| crystal | symmetry | system | theory | remark | result |
|---|---|---|---|---|---|
| an interstitial O2 molecule in amorphous Ga-Zn oxide (Ga:Zn = 5:1) | - | at a site beside a void where it rests at charge 0 as a triplet O2 molecule, with O bonded to no metal, and O bonded to no metal, Fermi level at the conduction band minimum, against O2 gas | HSE06 (relaxed in HSE06) | a learned potential made the glass; not checked against measurements, and a related check on crystals missed; without dispersion; one site in one model | E$_{f}$ (q = 0) 1.06 eV; E$_{f}$ (q = -1) 0.07 eV; E$_{f}$ (q = -2) -0.88 eV |
| scission by HF(aq) with HCl(aq) of the Si–N bond in the Si(OH)$_{3}$-NH$_{2}$ cluster model of SiN_x | - | 3 further explicit waters, etchant at 1 mol/L, its parts already together, associative path | PBE0-D3(BJ)/SMD//B3LYP-D4 | this method missed its lab check | reactant-complex free energy at 25 °C, referenced to the free reactants -31.4 kJ/mol; ΔG at 25 °C from the separated reactants to the first transition state (Si–F bond formation with hydrogen transfer) -11.3 kJ/mol; Gibbs free energy change for forming the intermediate adduct from the separated reactants at 25 °C -52.7 kJ/mol; ΔG(isolated reactants → transition state 2) for cleavage of the Si–N bond at 25 °C -33.7 kJ/mol; relative Gibbs energy of the post-reaction complex (25 °C, separated reactants as zero) -112.3 kJ/mol |
| amorphous SiO2 with 4.1 OH per nm² | - | reaction O-H* + MoCl5 → O-MoCl4* + HCl at a full inhibitor layer of acetic acid (bound by AcOH + OH* → C2H3O2* + H2O; 3.4 per nm²), 1.45 nm² cell | rev-vdW-DF2//r2SCAN+rVV10 | not checked against measurements; one patch of a glass that a learned potential made; the slab has a lower form | E$_{TS}$ relative to the separated reactants 1.44 eV; reaction barrier from the adsorbed state 2.43 eV; inhibitor-induced shift in transition-state energy (inhibited minus uninhibited surface, each at its best site) 1.75 eV; reaction energy from the separated reactants to the adsorbed products 0.10 eV; ΔE, separated reactants → separated products 0.58 eV |
| CsCl-type ScRu | - | r2SCAN structure | r2SCAN+SOC + Boltzmann transport with a constant relaxation time | the same calculation in r2SCAN missed its lab check on Hall coefficients for a constant mean free path | ordinary low-field Hall coefficient R$_{H}$ at 295 K (negative for electrons) 0.469 ×10⁻¹⁰ m³/C |
| fluorinated α-Al$_{2}$O$_{3}$ (0001) surface with an F coverage of 10.2 nm⁻² | - | reaction AlI3* → Al vacancy + AlI3(g) at a top Al atom (originally bonded to 3 F and 3 O), in a rebuilt form of the surface, 1.37 nm² cell | HSE06-D3(BJ)//r2SCAN+rVV10 | not checked against measurements; a state may be metastable; the starting site has a lower form; the surface has many rebuilt forms, and lower ones may exist | energy required for desorption of the etch product 3.86 eV |
| amorphous GaZnO_x (Ga/Zn = 1/1) | - | Ga atom (bonded to 4 O at 1.82 to 1.89 Å) (the highest in coupling of 3 such), defect-free, quenched sample 1 | r2SCAN meta-GGA | such values missed their lab check; a learned potential made the glass | ⁷¹Ga C_Q 12.3 MHz; quadrupolar asymmetry 0.05 |
| amorphous In-Ga-Zn oxide (In:Ga:Zn = 1:2:1) | - | O atom (neighbours Ga at 1.81 Å (which has 4 O), Zn at 1.94 Å (5 O), Zn at 2.10 Å (4 O); 3.42 Å from the defect) at interstitial H (charge -1; as H on metal; nearest metals Zn at 1.8 Å, In at 1.9 Å, Zn at 2.8 Å, Ga at 3.0 Å and Zn at 3.2 Å) | LAK ΔSCF on r2SCAN geometries | not checked against measurements; a learned potential made the glass; usually not the lowest form at this charge; includes a lasting rearrangement of the glass; without the cell's charged background, about 0.2 eV higher per unit of positive charge | ΔE$_{B}$(O 1s) with respect to the pristine-film O average -0.84 eV |
| amorphous-phase Ta$_{2}$O$_{5}$ | - | one N2 molecule, at one cell's bottleneck, in a ring of 5 Ta and 5 O atoms, centred 1.86 Å from the nearest atom of the undisturbed glass, closest contact N to O 2.59 Å | r2SCAN on r2SCAN+rVV10 geometries | not checked against measurements; a learned potential made the glass | E$_{a}$ for permeation (highest transition state on the easiest route through the glass vs. the free gas) 1.63 eV; diffusion activation energy E$_{D}$ (maximum along the most favourable pathway through the glass, measured from the most stable site) 1.40 eV |
| free-standing (100) slab of polar orthorhombic (Pca21) ZrO$_{2}$ with 4 cation layers | - | polar axis c, with 2 × (O replaced by 2 F) on each face per 26 Å² cell | r2SCAN+rVV10 | not checked against measurements; the k-mesh can miss a band edge | electron affinity from the bulk CBM, averaged over both surfaces 5.00 eV |
| gaseous NiCl2(py)⁻ | - | doublet, anion of: dichloro(pyridine)nickel | ωB97X-D3(BJ) | - | Ni–Cl interatomic distance (central atom to ligand) 2.257 Å; nickel–nitrogen distance 2.029 Å; Cl-Ni-Cl bond angle 154 °; Cl–Ni–N angle 103 ° |
| diamond cubic Si | Fd-3m | interstitial Fe, charge 0, spin 1, about Td symmetry, nucleus: Si with 4 Si at 2.35 to 2.36 Å, 4.52 Å from the atom with the most spin, mean of 12 alike | HSE06 hybrid DFT | - | Voronoi spin population of the atom 0.000 electrons; integrated p spin density inside the atomic PAW sphere 0.002 electrons; atomic d spin population ρ$_{d}$ (PAW sphere) -0.001 electrons |
| gaseous IrMeF3 | - | name: trifluoro(methyl)iridium | binary-encounter-Bethe (BEB) theory on Hartree-Fock orbitals with an ωB97M-V threshold | not checked against measurements; Hartree-Fock's electronic state may differ from DFT's; a ground state's spin is unsure | total electron-impact ionization cross section at the peak 9.45 Å²; peak position of the electron-impact ionization cross section 106 eV |